First-principles data

Crystal & Space group & Method & Remark & Dissociation barrier of adsorbed O$_2$ (RPBE) [eV] & Final-state energy E$_{FS}$ for O$_2$ dissociation (adjacent fragments, RPBE) [eV] \\
\hline
PtGe$_4$(0 1 0) surface & #68 & RPBE & on (010), next to Ge & 0.09 & -3.93 \\
cubic copper(I) arsenide(1 0 0) surface & - & RPBE & on (100), next to Cu & 0.23 & -2.89 \\